Computed values

Compound; Space group; Case; Functional; Remark; Result
Ca2PdH4; I4/mmm; -; MGGAC; -; electron effective mass m* 0.23 m0
MoNiCu; P-6m2; (11-20) facet, film thickness 10.2 Å; HSE; doubtful: it includes the strain energy of another functional's geometry; surface energy 2.7 J/m²
Nb4MoCN4; P3m1; vanadium on the Nb site (site 2 of 4), 1 out of 16; HSE; -; electronic density of states near the Fermi level (within about 0.4 eV) 0.109 states/eV per atom
Ag3O; P-31m; Va_O^{0}, 24-atom simulation cell, O-rich chemical potentials; MS0; doubtful: it includes the strain energy of another functional's geometry; energy of formation 0.6 eV
CrSi2; Fddd; Va_Cr^{0}, 36-atom simulation cell, Si-rich chemical potentials; PET-OMat-S (machine-learned potential); -; energy of formation 1.5 eV
Ge3Si2C; P3m1; neutral Si-on-Ge antisite (next to 1 C), 54-atom cell, from the pure elements; r2SCAN+rVV10; -; energy of formation -0.5 eV
Na2PbMnBr6; R3; Pb_Br^{0} (site 2 of 2), 30 atoms/cell; r²SCAN; -; "M_tot per cell 16 Bohr magnetons; max. atomic spin moment m_s 4.599 Bohr magnetons"
Sc4GaTe2Se; P2/m; Va_Te^{0} (site 1 of 2), relative to the pure elements, supercell of 32 atoms; r²SCAN; -; energy of formation 3.8 eV
Cu5Al4; I4/mmm; (110) facet, film thickness 22.2 Å; PET-MAD-S 1.6 (machine-learned potential); -; surface energy 1.5 J/m²
Ge2SSe3; Cm; -; N12-SX; -; "computed maximum gap around the Fermi energy 2.165 eV; computed energy gap between occupied and unoccupied states 2.165 eV"
Ta2CN; P-6m2; B_i^{0}, 32 atoms/cell; optB88-vdW; -; electronic density of states near the Fermi level (within about 0.4 eV) 0.389 states/eV per atom
La2LuScO6; P3m1; (11-20) surface, 7.4 Å film; sX-LDA; -; computed band gap 4.0 eV
Nb3Mo2CrC6; C2/m; -; r²SCAN; -; magnetization M 0.1 μB/atom
ZrIr2In; I4/mmm; (100) surface, 4.3 Å film; HSE; doubtful: it includes the strain energy of another functional's geometry; surface energy 2.0 J/m²
CrPS4; C2/m; -; HSE; -; magnetization M 0.5 μB/atom
In2GaAl2As5; Imm2; -; PET-OMAD-S (machine-learned potential); -; "isotropic shear modulus μ (Hill approximation) 29.58 GPa; Hill-averaged Young's modulus 76.35 GPa; ν_VRH 0.290; empirical Vickers hardness estimate 4.467 GPa; longitudinal sound speed in the polycrystalline material 4.540 km/s; transverse acoustic velocity v_T in polycrystalline form 2.468 km/s"
Pt5AgZn6; Cmmm; (010) surface, 12.0 Å film; WC; doubtful: it includes the strain energy of another functional's geometry; surface energy 2.0 J/m²
CsMnAs; P4/nmm; Li_Mn, 1 out of 8; GGA-PBEsol; doubtful: the cell's symmetry or starting geometry may have kept it from a lower structure; energy of substitution -0.3 eV
Cd4SnSe5; C2/m; Sn_Se^{0} (site 1 of 3), 30 atoms/cell; HSE; -; electronic density of states near the Fermi level (within about 0.4 eV) 0.143 states/eV per atom
Pd2Zn3Al2; C2/m; (001) surface, 12.6 Å film; TASK; -; electronic density of states near the Fermi level (within about 0.2 eV) 0.291 states/eV per atom
Ba2SrIn2As4; C2/m; -; MACE-MPA-0+D3(BJ) (machine-learned potential); -; volume 30 A^3/atom
Na4LiSbO5; Cm; -; HSE; -; volume 13 A^3/atom
Mg3Au2Zn; P4/mmm; (101) facet, film thickness 9.4 Å; HSE; -; electronic density of states near the Fermi level (within about 0.2 eV) 0.333 states/eV per atom
AgInP2Se6; P-31c; -; mBEEF; doubtful: it includes the strain energy of another functional's geometry; formation energy from the elements -0.2 eV per atom
La2Ni2Ga; C2/c; -; r²SCAN; -; "a-axis lattice constant 9.506 Å; b-axis length 5.566 Å; unit cell dimension c 8.007 Å; density 7.551 g/cc; average nearest-neighbor distance 2.694 Å; cell angle beta (conventional cell) 105.1 degrees"
Mg3Pd3In; R-3m; Au_Pd, 1 out of 12; HSE; -; electronic density of states near the Fermi level (within about 0.4 eV) 0.302 states/eV per atom
AgZn2BO4; I222; -; GGA-PBEsol; -; electron effective mass m* 0.27 m0
Ge2Si13C; Cm; -; r²SCAN; -; "a-axis lattice constant 16.44 Å; b-axis length 3.774 Å; unit cell dimension c 12.53 Å"
HgZn2S3; P21; Bi_Hg, 1 out of 4; PET-OMAD-S+D3(BJ) (machine-learned potential); -; energy of substitution 0.6 eV
Ba2CaIn2Sb4; C2/m; -; GGA-PBEsol; -; lowest optical phonon frequency at Γ (imaginary shown as negative) 48.93 cm-1
La4N2SSe2; C2/m; -; GGA-PBEsol; -; bulk modulus B_0 61 GPa
CaLa2SnN; P2/m; P_N, 1 out of 6; r2SCAN+D3(BJ)-ATM; -; electronic density of states near the Fermi level (within about 0.4 eV) 0.481 states/eV per atom